vacuum-separated Hf0.5Zr0.5O2 (010) slab containing 6 cation planes and constructed from the non-centrosymmetric orthorhombic structure (space group Pca2_1), polar axis c, Hf and Zr in alternate planes, with 3 H2O taken up on each face per 27 Å² cell by r²SCAN+rVV10 (remark: not checked against measurements; some molecules are loosely bound and turn easily; sensitive to the arrangement of H; the k-mesh can miss a band edge) => ionization energy of the surface with the higher vacuum level 6.47 eV, depth of the valence band maximum below the lower of the two surface vacuum levels 6.41 eV, electron affinity E_ea of the termination with the higher vacuum energy 1.85 eV, electron affinity of the surface with the lower vacuum level 1.79 eV
amorphous indium gallium zinc oxide with an atomic ratio of In:Ga:Zn = 1:4:1, In atom (bonded to 6 O; 3.40 Å from the defect) at interstitial H (charge +1; as a hydroxyl; nearest metals Ga at 2.4 Å, Zn at 2.5 Å, Ga at 3.1 Å, Ga at 3.2 Å and Ga at 3.3 Å) by LAK on r²SCAN geometries (remark: such values missed their lab check, which had only other elements; a learned potential made the glass; includes a lasting rearrangement of the glass) => C_Q (e²qQ/h) of ¹¹⁵In -200 MHz
monoclinic ZrO2 (No. 14), fluorine-fluorine pair (F(O)–F(i)), charge -1, spin 1/2, on the O site with 3 Zr at a mean 2.09 Å, about C1 symmetry, nucleus: F with 3 Zr at 2.19 to 2.34 Å, 1 F at 2.27 Å and 1 O at 2.39 Å, part of the defect, 2.31 Å from the atom with the most spin by r²SCAN on HSE06 geometries => integrated spin magnetization in the atom's Voronoi volume 0.014 electrons
amorphous ternary oxide containing indium and gallium in a mole ratio of 1 to 1, Ga atom (bonded to 5 O; 2.51 Å from the defect) at interstitial H (charge +1; as a hydroxyl; nearest metals Ga at 2.4 Å, Ga at 2.5 Å, Ga at 2.5 Å, Ga at 2.6 Å and In at 3.2 Å) by r2SCAN (remark: not checked against measurements; a learned potential made the glass; without the cell's charged background, about 0.2 eV higher per unit of positive charge; with the core hole its sign may differ) => initial-state Ga 1s core-level shift (CLS) from the mean Ga binding energy in the defect-free film 0.13 eV, Ga 1s binding energy shift in the initial-state approximation, relative to the same atom without the defect 0.15 eV
Si–H bond scission by NH2O⁻(aq) in the Si(OSiH3)2(SiH3)–H cluster representing the native oxide of Si, 3 further explicit waters, etchant at 1 mol/L, associative path by ωB97M-V/C-PCM//B3LYP-D4 (remark: this method missed its lab check) => free energy of activation ΔG_act (25 °C, max. rise from reactants or any prior minimum) 52.4 kJ/mol, log10(k_Eyring/s⁻¹) per bond at 25 °C with 1 mol/L etchant 3.6
o-ZrO2 (Pca2_1) anion-doped with Se on 3.12% of the anion sublattice, stress-free, Zr32O62Se2 cell, uniform polarization reversal with the polar and spacer layers swapping roles by r²SCAN+rVV10 (remark: this method missed its lab check; real films switch at far lower fields) => ideal coercive field from the steepest point of the switching energy profile, forward 13.4 MV/cm, intrinsic coercive field for backward switching, from the steepest slope of the energy path 10.1 MV/cm
gaseous Nb(OH)3, name: trihydroxoniobium by binary-encounter-Bethe (BEB) theory on G0W0 levels//ωB97X-D3(BJ) (remark: not checked against measurements; a ground state's spin is unsure) => peak total electron-impact ionisation cross-section 12.5 Å², electron energy at the ionization cross section maximum 78 eV
hydrolysis of the Ge–Si bond in the SiGe cluster model GeH2(SiH3)-SiH3 by H2O in aqueous solution, 6 further explicit waters, in pure water, direct path with no adduct by ωB97M-V/C-PCM//B3LYP-D4 (remark: this method missed its lab check) => Gibbs free energy of the reactant complex relative to the separated reactants at 25 °C 30.1 kJ/mol, Gibbs free energy of the intermediate (bond cleaved, new group on the central atom) relative to the separated reactants at 25 °C 199.0 kJ/mol, ΔG_PC relative to isolated reactants (T = 25 °C) 34.0 kJ/mol
RuSi (Pm-3m), In migration by the vacancy mechanism, on Si's site, paired with a vacancy of Si by PBEsol on r²SCAN geometries (remark: not checked against measurements) => vacancy–solute binding energy, positive for attraction 0.12 eV
the reaction CH2OH* → HCHO* + H* on Si/Ti-terminated Ti5Si3(0001) by rev-vdW-DF2 (remark: this method missed its lab check; the program warned about an electronic state) => activation barrier relative to the adsorbed reactant 0.58 eV
hydroxylated monoclinic HfO2(-111) surface (2.3 terminal OH/nm², 2.3 bridging OH/nm²), Cl atom (bonded to Si) of intact adsorbed SiCl2, coverage 0.76 per nm² by HSE06 ΔSCF on r²SCAN+rVV10 geometries (remark: not checked against measurements; at best metastable, as a reacted form is lower) => Cl 2p3/2 binding energy minus that of Cl bonded to Si in gaseous SiCl2 -2.36 eV
reaction Mo(N(CH3)2)4* → Mo(CH3NCH2)(N(CH3)2)3* + H* on Si-terminated tetragonal MoSi2(112) precovered with 4.8 H per nm², 1.65 nm² cell by harmonic transition-state theory on optB88-vdW//rev-vdW-DF2 (remark: the same calculation in rev-vdW-DF2 missed its lab check on clean surfaces' barriers; the surface itself rearranges; any barrier to entering the layer is left out; may be too fast, as any rise to the separated fragments isn't counted) => log10(reaction probability per collision from the gas) at 300 °C, site blocking by the layer ignored 0.0